Simulation summary

Mg3Cd3Hg9P2Te13 (Cm), close pair by CHGNet 0.3.0 (machine-learned potential) → pairwise interaction energy ΔE$_{int}$ (positive = repulsive) -0.174 eV